Computed values

Q: What does r2SCAN give for the (001) surface of Ta2NbSi6 (C222) (6.6 Å film)?
A: The surface energy γ is 2.5 J/m^2.

Q: What does PBEsol give for Ag6AsPO8 (P23)?
A: The formation energy per atom is -0.9 eV atom⁻¹.

Task: estimate the revPBE result for a nanosheet of PtSe2 (remark: doubtful: the k-points may have missed a band edge, or a crossing of bands).
Answer: CBM depth below vacuum 4.1 eV

Task: estimate the PBE result for Ti7CrCN3 (C2).
Answer: average volume per atom 13 Å^3/atom

Task: estimate the LDA result for Al substituting for Si (next to 1 Ge and 3 Sn) in Si2GeSn (R3m) (1 in 14).
Answer: ΔE_sub 0.5 eV

Q: What does PBE give for the (010) surface of Cs4PdNiSb4 (C2/m) (7.6 Å film) (remark: doubtful: the cells may differ in a second way, such as a distortion that only some of them made, so their differences needn't come from the stated change)?
A: The CBM depth below vacuum is 1.6 eV.

Task: estimate the LDA result for a La substitutional on Ba in rock-salt BaS (Fm-3m) (6.25% La-doped) (remark: doubtful).
Answer: total spin magnetic moment of the cell 0.000 μB and maximum local spin moment 0.000 μB

Q: What does PBE give for the (1 1 0) Heusler Co2MnGa surface (film thickness 8.1 Å)?
A: The electron work function is 4.7 eV.

Q: What does PBE give for Ge4SnSiN8 (P1)?
A: The average bond length from Sn to its 4 closest atoms is 2.020 Å.

Q: What does PBE give for a (10-10) slab of CrFe2 (thickness ≈ 10 Å, indexed as {211} in the underlying cubic cell) (remark: doubtful)?
A: The magnetic moment per atom is 1.3 Bohr magnetons per atom.

Q: What does r2SCAN give for In2CO (P3m1)?
A: The formation energy per atom is -0.2 eV atom⁻¹.

Q: What does PBE give for a P substitutional on Si (site 2 of 4) in ordered Sn0.2Si0.8C (R3m) (site fraction 1/12) (remark: doubtful: the moment doesn't fit the electron count, so bands are partly filled on this k-mesh)?
A: The total spin magnetic moment of the cell is 0.628 μB and the maximum local spin moment is 0.023 μB.

Q: What does PBE give for an O substitutional on N (next to 4 Hf, 1 Ti and 1 Zr) in HfZrTiN3 (I4mm) (6.67% O-doped)?
A: The average DOS within approximately ±0.4 eV of the Fermi level is 0.380 states/eV per atom.

Task: estimate the r2SCAN result for a neutral Ru vacancy in RuCu2Al6 (P-3m1) (cell size N_atoms = 36).
Answer: mean outward displacement of first-shell atoms from the defect site 0.014 Å and maximum atomic displacement in the host lattice 0.053 Å

Q: What does MACE-MPA-0 (machine-learned potential) give for Sr4PtAu3As4 (P63/mmc)?
A: The formation energy per atom is -1.0 eV atom⁻¹.

Task: estimate the PBEsol result for ordered LaMg0.5Zn0.5 (P4/mmm).
Answer: average DOS within approximately ±0.4 eV of the Fermi level 0.991 states/eV per atom